* TaTiSr₂O₆ [P4/mmm], -1.5% [100] uniaxial strain: WC DOS near EF (about ±0.2 eV) 0.195 states/eV per atom, elastic strain energy 3.283 meV/atom, uniaxial stress σ (positive in tension) -5.665 GPa
* WNbO₄ [I-4m2], +1.6% isotropic strain within the (001) plane: MS2 DOS near EF (about ±0.2 eV) 0.255 states/eV per atom
* SnTiSe₄, two-dimensional structure: LDA DOS near EF (about ±0.2 eV) 0.211 states/eV per atom
* CuNi₂Co₂ [R-3m], +3% (0001) biaxial strain, out-of-plane dimension fixed: PBEsol DOS near EF (about ±0.2 eV) 1.188 states/eV per atom, spin polarisation in the vicinity of the Fermi level -71.77 %, maximum site-projected spin moment 1.701 μ_B, elastic strain energy 29.35 meV/atom, ⟨σ∥⟩ (tension positive) 13.57 GPa
* GaB₃N₂Sb₂ [Pmm2]: rVV10 DOS near EF (about ±0.2 eV) 0.114 states/eV per atom
* ordered Ta₀.₅Nb₀.₅C [R-3m], -0.75% [1-100] uniaxial strain: r2SCAN DOS near EF (about ±0.2 eV) 0.320 states/eV per atom, Fermi-surface average of vF 7.874 10⁵ m/s
* Tl₂ZnNa₆ [C2/m]: revTPSS DOS near EF (about ±0.2 eV) 0.406 states/eV per atom
* face-centered cubic lutecium: LDA DOS near EF (about ±0.2 eV) 1.344 states/eV per atom, Fermi-surface average of vF 3.737 10⁵ m/s
* ordered NiGe₀.₅Si₀.₅ [P2₁/m], under 5 GPa: MS2 DOS near EF (about ±0.2 eV) 0.266 states/eV per atom
* MoZrO₆ [Pmm2], -3% (100) biaxial strain, out-of-plane dimension fixed: RPBE DOS near EF (about ±0.2 eV) 0.935 states/eV per atom
* SnSi₄CGe₄ [Cm]: LDA DOS near EF (about ±0.2 eV) 0.080 states/eV per atom
* beta-FeB [Pnma]: vdW-DF-cx DOS near EF (about ±0.2 eV) 0.809 states/eV per atom
* B1 argentous fluoride: LDA (remark: doubtful) DOS near EF (about ±0.2 eV) 0.238 states/eV per atom
* ReMoSe₄ [P-6m2], under 3 GPa: PBE+rVV10L DOS near EF (about ±0.2 eV) 0.488 states/eV per atom
* MoCr₄N₅ [P-6m2]: r2SCAN DOS near EF (about ±0.2 eV) 0.686 states/eV per atom
* VTi₂Hf₂N₅ [C2/m]: PBE DOS near EF (about ±0.2 eV) 0.375 states/eV per atom